{"compound": "hexagonal BaGa(BO₃)F₂", "space_group": "P6₃/m, no. 176", "method": "r²SCAN shifted to the HSE06 gap", "absorption threshold for vertical transitions at α = 1 μm⁻¹ [eV]": 7.71, "computed absorption edge offset above Eg [eV]": 0.49, "absorption threshold for vertical transitions at α = 10 μm⁻¹ [eV]": 8.42, "α_direct at λ = 589 nm [per μm]": 0.00, "maximum theoretical PV efficiency for a 0.5-micrometer-thick absorber (direct absorption only) [%]": 0.0}
{"compound": "ThBr3Cl", "space_group": "C2/m", "method": "r²SCAN+rVV10", "average Bader volume of Th [Å³]": 20.8, "average Bader volume of Br [Å³]": 35.1, "average Bader volume of Cl [Å³]": 32.2}